Calculated properties

crystal & space group & system & functional & remark & substitution energy [eV] \\
\hline
Sr2ZrAlO6 & Fm-3m & point defect W(Zr), site fraction 1/4 & WC & doubtful: it includes the strain energy of another functional's geometry & -0.86 \\
Ag2Cu7 & R-3 & point defect Au(Cu) (next to 6 Ag and 6 Cu), site fraction 1/28 & DFT-PBEsol & - & 0.02 \\